Ba₄MnTaO₈ [Cmmm], V_Ba⁰ (site 1 of 2), calculated in a cell of 28 atoms | DFT-HSE06 | computed widest band gap in the vicinity of the Fermi level: 2.050 eV | computed gap between the highest occupied and lowest unoccupied levels: 2.050 eV | total spin magnetic moment of the cell: 6 μB | maximum spin magnetic moment on a single atom: 2.941 μB
(10-10) ThPtIn surface [P-62m], 19.5-Å-thick slab | HSE03 (remark: doubtful: it includes the strain energy of another functional's geometry) | surface energy γ: 1.5 J/m2